{"formula": "orthorhombic ZnSnN₂", "sg": "Pmc2₁, No. 26", "case": "(010) surface plane", "xc": "DD-RSH-CAM, as a correction to r²SCAN", "E_vac − E_VBM (DD-RSH-CAM) [eV]": 6.24, "E_vac − E_CBM (DD-RSH-CAM) [eV]": 4.83}
{"formula": "tetragonal Hf₂Pt₂InSb", "sg": "I4̄2d, No. 122", "xc": "Meep, on r²SCAN+rVV10 with the gap of HSE06", "extinction ratio of the wire grid at 365 nm [dB]": 50.1, "wire-grid transmission for the passed polarisation at 365 nm [%]": 59}
{"formula": "PbBiO2Cl", "sg": "Pnma", "xc": "r²SCAN+rVV10", "G [GPa]": 26, "Young's modulus of elasticity [GPa]": 69}
{"formula": "monoclinic LaAgO₂", "sg": "P2/c, No. 13", "case": "wavelength: 193", "xc": "HSE06 with independent particles", "absorption coefficient α at λ = 193 nm from the HSE06 band structure [per μm]": 52.01, "electronic dielectric constant ε∞ (HSE06, IPA)": 4.19, "Abbe number from the HSE06 band structure": 19.5}